With r2SCAN, we obtain for TaWMoP3 [P3m1] an enthalpy of formation of -0.70 eV/atom. Calculations on trigonal Ag2 Au1 Sb1 [P-3m1] with PET-MAD-S 1.6 (machine-learned potential) yield an enthalpy of formation of 0.16 eV/atom. With PBE, we obtain for tetragonal C2 Hf1 Si1 [P-4m2] an enthalpy of formation of -0.05 eV/atom. With PET-OMAD-S (machine-learned potential), we obtain for rhombohedral Ti1 W4 [R-3m] an enthalpy of formation of -0.09 eV/atom. With MACE-MPA-0 (machine-learned potential), we obtain for hexagonal Mo2 N3 Ta1 [P-62m] an enthalpy of formation of -0.57 eV/atom. Calculations on trigonal Al3 N2 P1 [P3m1] with PBEsol yield an enthalpy of formation of -0.87 eV/atom. With PBEsol, we obtain for tetragonal Al2 Co1 Ru1 [P4/mmm] (SL with (m, n) = (2, 2)) an enthalpy of formation of -0.61 eV/atom. Calculations on trigonal Ga1 N3 Sc1 Y1 [P3m1] with PET-OMat-S+D3(BJ) (machine-learned potential) yield an enthalpy of formation of -1.34 eV/atom. With PBEsol, we obtain for trigonal Ga3 Pt2 [P-3m1] an enthalpy of formation of -0.61 eV/atom. With PBE, we obtain for tetragonal Al1 B1 Ga2 N4 [P-42m] (remark: doubtful: it includes the strain energy of another functional's geometry) an enthalpy of formation of -0.82 eV/atom. Calculations on tetragonal Co2 Ir1 Ta1 [P4/mmm] with PBEsol yield an enthalpy of formation of -0.42 eV/atom. Calculations on ZrAl2 [P6/mmm] with PBEsol yield an enthalpy of formation of -0.45 eV/atom. When ZrAl2 (P63/mmc) is measured, the formation enthalpy is -40.8 kcal/mol (298 K). Calculations on tetragonal Fe1 Sc2 [I4/mcm] with LDA yield an enthalpy of formation of -0.14 eV/atom. With LDA, we obtain for tetragonal C1 Hf2 N2 Nb1 [I4mm] (remark: doubtful: it includes the strain energy of another functional's geometry) an enthalpy of formation of -1.64 eV/atom. Calculations on hexagonal ordered Hf0.25Zr0.75N [P-6m2] with PET-MAD-S 1.6 (machine-learned potential) yield an enthalpy of formation of -1.96 eV/atom. Calculations on trigonal C1 Hf1 P1 Ti1 [P3m1] with revTPSS yield an enthalpy of formation of -0.94 eV/atom.